Computed values

Within PW91, a (110)-oriented zinc-blende indium(III) antimonide surface (d_slab = 18.8 Å) (remark: doubtful: it includes the strain energy of another functional's geometry) is found to have a surface formation energy of 0.40 J/m².

Within PBE+D3(BJ), a neutral Mo-on-V antisite in VMoS2Se2 (P-6m2) (24-atom cell) is found to have an electronic density of states near the Fermi level (within about 0.4 eV) of 0.333 states/eV per atom, a spin polarisation of the electronic states near the Fermi level of -6.87 %, a net spin magnetization integrated over the cell of 1.116 μ_B and a max. atomic spin moment m_s of 0.333 μ_B.

a (100)-oriented TeSe surface (#5) (d_slab = 11.1 Å) was studied in PET-OMAD-S (machine-learned potential), where its surface formation energy equals 0.48 J/m².

A film with its surfaces parallel to the (100) planes of Na3Sn (~10 Å thick, outermost Na replaced by La) was studied in r²SCAN+D3(BJ)+SOC, where its electronic density of states near the Fermi level (within about 0.2 eV) equals 0.791 states/eV per atom.

Within DFT (LDA), Bi2Sb4Te5Se (P3m1) is found to have a volume of 30.9 Å³/atom.

Within DFT-PBEsol, aluminum at the tin position in SnSi6C (#1) (site fraction 1/4) is found to have an a of 3.550 Å, a cell parameter along the b axis of 6.388 Å, a lattice parameter c of 6.688 Å, an average distance from the impurity site to the 4 nearest atoms of 2.511 Å and a change in average atomic volume of -1.922 %.

A sheet of CrNbSe4 (Pmn21) (1 layer) was studied in WC, where its total magnetic moment per atom equals 0.41 μ_B/atom.

Within DFT-PBE, aluminum at the zinc position (site 1 of 2) in Mg3CdZn2O6 (#156) (site fraction 1/6) (remark: doubtful) is found to have a computed largest energy gap near the Fermi level of 0.657 eV.

Within DFT-PBEsol, antimony at the silicon position (next to 2 Ni, 4 Pt and 2 Si) in Pt3NiSi4 (#6) (doped with 25% antimony) is found to have an a of 5.699 Å, a cell parameter along the b axis of 3.623 Å, a lattice parameter c of 5.978 Å, an average distance from the impurity site to the 8 nearest atoms of 2.751 Å and a change in average atomic volume of 9.041 %.

Al6PSb5 (#6) was studied in DFT (r2SCAN), where its effective mass of electrons equals 0.22 mₑ.

a (10-10)-oriented L11 PtCu surface (#166) (d_slab = 4.7 Å) was studied in DFT (r2SCAN), where its electronic density of states near the Fermi level (within about 0.2 eV) equals 0.832 states/eV per atom.

The (100) surface of Mo2AsP (Pmn21) (6.6 Å film) was studied in DFT (r2SCAN), where its WF equals 4.45 eV.

a (001)-oriented B20 rhodium germanide surface (#198) (d_slab = 9.7 Å) was studied in DFT-PBE, where its WF equals 4.47 eV.

Within DFT-PBE, the (110) surface of TiCu2Al (P4mm) (10.3 Å film) is found to have a WF of 4.23 eV.

Within DFT (LDA), silicon at the phosphorus position in Mg2SnPCl3 (#123) (site fraction 1/4) is found to have an energy of substitution of 0.91 eV.

Within DFT-PBE, Zn2SeTe (#115) is found to have a computed largest energy gap near the Fermi level of 0.895 eV and a computed energy of the lowest unoccupied state relative to the highest occupied state of 0.895 eV. As measured, ZnSe0.5Te0.5 (alloy, F-43m) has a band gap of 2.12 eV.